Simulation summary

Task: estimate the PBE0@PBE result for a freestanding sheet of ordered In<sub>0.5</sub>Ga<sub>0.5</sub>Se (space group R3m, No. 160) (1-layer).
Answer: calculated lowest direct bandgap 3.124 eV

Measurements on In2O3 (Ia-3) find an ionisation energy of 8.15 eV.
Task: estimate the GGA-PBE result for a (0001)-oriented surface of rh-In<sub>2</sub>O<sub>3</sub> (film thickness 4.9 Å).
Answer: E<sub>vac</sub> − E<sub>VBM</sub> 5.62 eV